DFT results

LAK + Landauer transport predicts that W at the Σ7 (21-30) symmetric tilt boundary about [0001] in hcp Ru (on Ru sites, solute coverage 1.64 atoms/nm²) (remark: the same calculation in r2SCAN missed its lab check on pure metals' clean boundaries; may not be converged) has a RA_doped − RA_clean of 0.069 fΩ m², an area-normalized resistance of 0.648 fΩ m², a mean electron reflection probability of 48.8 % and a Landauer conductance per unit area of 0.7528 ×10¹⁵ S/m².